Simulation summary

Within r2SCAN meta-GGA, a free-standing 0.85 nm diameter [2-1-10] nanowire of Al3Ir (P63/mmc) (16 atoms per repeat, as Al12Ir4) is found to have a share of the bulk's bonds lost in the ideal cut (bonds of up to 3.06 Å) of 29 % and a share of undercoordinated atoms in the ideal cut of 88 %.
An isolated [100] nanowire with a diameter of 0.56 nm, made of TiAl (P4/mmm, no. 123) (indices of the four-atom cell, 6 atoms per repeat, as Al3Ti3) was studied in r2SCAN meta-GGA, where its share of the bulk's bonds lost in the ideal cut (bonds of up to 3.37 Å) equals 50 % and its share of undercoordinated atoms in the ideal cut equals 100 %.
An isolated [100] nanowire with a diameter of 0.59 nm, made of Nb3Al (Pm-3n, no. 223) (8 atoms per repeat, as Al2Nb6) was studied in r2SCAN meta-GGA, where its share of the bulk's bonds lost in the ideal cut (bonds of up to 3.49 Å) equals 48 % and its share of undercoordinated atoms in the ideal cut equals 100 %.
An isolated [100] nanowire with a diameter of 0.45 nm, made of Pt2Si (I4/mmm, no. 139) (4 atoms per repeat, as Pt2Si2) was studied in r2SCAN meta-GGA, where its share of the bulk's bonds lost in the ideal cut (bonds of up to 2.97 Å) equals 50 % and its share of undercoordinated atoms in the ideal cut equals 100 %.
An isolated [0001] nanowire with a diameter of 0.87 nm, made of NbSi2 (P6_222, no. 180) (27 atoms per repeat, as Nb9Si18) was studied in r2SCAN meta-GGA, where its share of the bulk's bonds lost in the ideal cut (bonds of up to 3.14 Å) equals 30 % and its share of undercoordinated atoms in the ideal cut equals 81 %.
Within r2SCAN meta-GGA, an isolated [110] nanowire with a diameter of 0.48 nm, made of W2N (I4_1/amd, no. 141) (9 atoms per repeat, as W6N3) is found to have a share of the bulk's bonds lost in the ideal cut (bonds of up to 2.53 Å) of 39 % and a share of undercoordinated atoms in the ideal cut of 89 %.
A free-standing 2.41 nm diameter [111] nanowire of Al (Fm-3m) (199 atoms per repeat) was studied in r2SCAN meta-GGA, where its share of the bulk's bonds lost in the ideal cut (bonds of up to 3.38 Å) equals 12 % and its share of undercoordinated atoms in the ideal cut equals 39 %.
Within r2SCAN meta-GGA, an isolated [110] nanowire with a diameter of 0.97 nm, made of Al3Hf (I4/mmm, no. 139) (D022 structure, 24 atoms per repeat, as Al18Hf6) is found to have a share of the bulk's bonds lost in the ideal cut (bonds of up to 3.33 Å) of 28 % and a share of undercoordinated atoms in the ideal cut of 75 %.
Within r2SCAN meta-GGA, an isolated [2-1-10] nanowire with a diameter of 1.25 nm, made of Re (P6_3/mmc, no. 194) (23 atoms per repeat) is found to have a share of the bulk's bonds lost in the ideal cut (bonds of up to 3.29 Å) of 20 % and a share of undercoordinated atoms in the ideal cut of 61 %.